Calculations on Na2WO4 (P2/c) with GGA-PBE yield a formation energy from the elements of -2.06 eV per atom. In the lab, Na2WO4 (cubic, Fd-3m) shows a formation enthalpy of -1541.8 kJ/mol, or -2.2828 eV/atom (298 K).
Calculations on CONCl (P21) with r²SCAN+D4 yield a V/N of 17.6 Å³ per atom.
With r²SCAN+rVV10, we obtain for CaNi4P2 (P42/mnm) a density ρ of 6.34 g/cm^3, an energy relative to competing phases of 14 meV/atom, a cohesive energy Ec of 4.86 eV per atom and a D(EF) of 0.61 per eV per atom.
With r²SCAN+U, we obtain for CoO2Rb (C2) a magnetic moment of 0.00 Bohr magnetons per atom.